DFT results

reaction cyclo[CH2CH2CHCHCH]* → CpH* + H* on Ru/Si-terminated CsCl-type RuSi(110) / rev-vdW-DF2 (remark: this method missed its lab check) / ETS − EIS, with the adsorbed reactant as initial state: 0.71 eV
the reaction CCN* → CN* + C* on Ir(211) / r2SCAN+rVV10//rev-vdW-DF2 (remark: the same calculation in rev-vdW-DF2 missed its lab check) / ETS − EIS, with the adsorbed reactant as initial state: 0.93 eV
reaction AlH(Cp)* → AlH* + (Cp)* on Al-terminated Al3Ta(110) / r2SCAN+rVV10//rev-vdW-DF2 (remark: the same calculation in rev-vdW-DF2 missed its lab check; the saddle has no imaginary mode on a rigid slab) / ETS − EIS, with the adsorbed reactant as initial state: 0.77 eV
the reaction MoO2Cl2* → MoOCl2* + O* on Mo(321) precovered with 10.8 H per nm², 1.11 nm² cell / rev-vdW-DF2 (remark: this method missed its lab check on clean surfaces' barriers; a pose with a barely broken bond is lower; an adsorbed state may be short-lived; it may split as it lands; the layer rearranges into a higher form than its reference, and a lower one may exist) / ETS − EIS, with the adsorbed reactant as initial state: 0.47 eV
the reaction CH2C(O)O* → CH2* + CO2* on Ru(0001) / rev-vdW-DF2 (remark: this method missed its lab check) / ETS − EIS, with the adsorbed reactant as initial state: 1.12 eV
Si₂Cl₆(ads) → SiCl₂SiCl₃(ads) + Cl(ads) on MoSi₂(112) (tetragonal, Si termination, O precoverage 9.7 nm⁻²), supercell area of 1.24 nm² / r2SCAN+rVV10//rev-vdW-DF2 (remark: the same calculation in rev-vdW-DF2 missed its lab check on clean surfaces' barriers; the surface itself rearranges; the layer rearranges into a lower form than its reference; the layer has a lower arrangement that the search missed; counts from the reactant's rearranged layer; the search may have missed a lower arrangement of the layer; may include a further rebuilding of the surface; the barrier may be too low, as DFT didn't follow the whole path) / ETS − EIS, with the adsorbed reactant as initial state: 1.22 eV / reverse activation energy relative to the separately adsorbed products: 2.41 eV
reaction Nb(CH₃)* → Nb* + CH₃* on Si-terminated NbSi₂(101̄2) / r2SCAN+rVV10//rev-vdW-DF2 (remark: the same calculation in rev-vdW-DF2 missed its lab check; the saddle has no imaginary mode on a rigid slab; an earlier saddle may be higher; the saddle is mainly another motion than the bond's breaking) / ETS − EIS, with the adsorbed reactant as initial state: 0.63 eV
the reaction WO3* → WO2* + O* on W(110) / r2SCAN+rVV10//rev-vdW-DF2 (remark: the same calculation in rev-vdW-DF2 missed its lab check) / ETS − EIS, with the adsorbed reactant as initial state: 0.40 eV / TS energy vs. gas-phase reactant: -6.27 eV
reaction N2* → 2 N* on Si-terminated TiSi(210) (axes b < c < a) / r2SCAN+rVV10//rev-vdW-DF2 (remark: the same calculation in rev-vdW-DF2 missed its lab check) / ETS − EIS, with the adsorbed reactant as initial state: 0.91 eV / TS energy vs. gas-phase reactant: 0.23 eV
scission of surface-bound Ti(NH₂)(HI)I₂ into surface-bound Ti(NH₂)I₂ and HI on the N/Ti termination of TiN(100) / RPBE//rev-vdW-DF2 (remark: a bond is so stretched that an adsorbate may be little more than its pieces; the path may not begin at the reactant's pose) / ETS − EIS, with the adsorbed reactant as initial state: 0.16 eV
RuCl₃* → RuCl₂* + Cl* on the Al-terminated RuAl(100) surface / rev-vdW-DF2 (remark: this method missed its lab check; a bond is so stretched that an adsorbate may be little more than its pieces) / ETS − EIS, with the adsorbed reactant as initial state: 0.01 eV
reaction Al(CH3)(Cp)* → Al(CH3)* + (Cp)* on Al/Ir-terminated IrAl(110) / RPBE//rev-vdW-DF2 / ETS − EIS, with the adsorbed reactant as initial state: 0.34 eV
CH₃N(C)CH₂CNCH₃* → CH₃N(C)CH₂CNCH₂* + H* on Co(0001) / rev-vdW-DF2 (remark: this method missed its lab check) / ETS − EIS, with the adsorbed reactant as initial state: 1.04 eV
elementary step WOI₄* + * → WOI₃* + I* on tetragonal WSi₂(112) with Si termination / RPBE//rev-vdW-DF2 (remark: the surface itself rearranges) / ETS − EIS, with the adsorbed reactant as initial state: 0.17 eV / TS energy vs. gas-phase reactant: -1.71 eV
the reaction HCl* → Cl* + H* on Al-terminated θ-CuAl2(001) precovered with 5.5 Cl per nm², 1.46 nm² cell / r2SCAN+rVV10//rev-vdW-DF2 (remark: the same calculation in rev-vdW-DF2 missed its lab check on clean surfaces' barriers; an adsorbed state may be short-lived) / ETS − EIS, with the adsorbed reactant as initial state: 0.57 eV
scission of surface-bound CH₂CN into surface-bound CH₂ and CN on the Ni/Si termination of NiSi(111) / r2SCAN+rVV10//rev-vdW-DF2 (remark: the same calculation in rev-vdW-DF2 missed its lab check) / ETS − EIS, with the adsorbed reactant as initial state: 2.01 eV
CHNH₂(ads) → CNH₂(ads) + H(ads) on Si-terminated C54-phase TiSi₂(111) / rev-vdW-DF2 (remark: this method missed its lab check) / ETS − EIS, with the adsorbed reactant as initial state: 0.86 eV
CH₃CH₂C* → CH₃CHC* + H* on Rh(211) / RPBE//rev-vdW-DF2 / ETS − EIS, with the adsorbed reactant as initial state: 0.72 eV
decomposition of adsorbed HfCl₂ to adsorbed HfCl and adsorbed Cl on silicon-terminated HfSi(210) (indexed with b < c < a) / optB88-vdW//rev-vdW-DF2 (remark: the same calculation in rev-vdW-DF2 missed its lab check) / ETS − EIS, with the adsorbed reactant as initial state: 1.35 eV
the reaction Al(N(CH3)2)2(iPr-amd)* → Al(N(CH3)2)2* + iPr-amd* on Al/Ni-terminated NiAl(110), iPr-amd: N,N'-diisopropylacetamidinate / r2SCAN+rVV10//rev-vdW-DF2 (remark: the same calculation in rev-vdW-DF2 missed its lab check; the barrier may be too low, as DFT didn't follow the whole path) / ETS − EIS, with the adsorbed reactant as initial state: 0.65 eV / TS energy vs. gas-phase reactant: -1.52 eV
reaction CHOH* → CH* + OH* on Al-terminated γ-TiAl(110) / optB88-vdW//rev-vdW-DF2 (remark: the same calculation in rev-vdW-DF2 missed its lab check) / ETS − EIS, with the adsorbed reactant as initial state: 0.00 eV
Mo(H₂O)(NH)* → Mo(NH)* + H₂O* on the Mo/N-terminated β-Mo₂N(001) surface / rev-vdW-DF2 (remark: this method missed its lab check) / ETS − EIS, with the adsorbed reactant as initial state: 0.57 eV
conversion of Ta(NH₂)Br₅* to Ta(HBr)(NH)Br₄* on N-terminated ε-TaN(101̄1) / r2SCAN+rVV10//rev-vdW-DF2 (remark: the same calculation in rev-vdW-DF2 missed its lab check; the barrier may be far too high, as the path may not begin at the reactant's lowest pose) / ETS − EIS, with the adsorbed reactant as initial state: 2.39 eV
SiH₂CH₃ dissociation into CH₃ and SiH₂ on the Si-terminated (011) surface of PtSi (lattice axes b < a < c) / r2SCAN+rVV10//rev-vdW-DF2 (remark: the same calculation in rev-vdW-DF2 missed its lab check) / ETS − EIS, with the adsorbed reactant as initial state: 1.20 eV